Crystal & Symmetry & System & Theory & Workfunction [eV] \\
\hline
C2 N1 Y6 & C2/m & (010) surface, thickness t = 7.1 Å & HSE06 & 2.91 \\